CdAl2O4 (R-3) was studied in r²SCAN, Reuss's bound at 300 K, where its Reuss bulk modulus K_R at 300 K (r2SCAN) equals 123.6 GPa.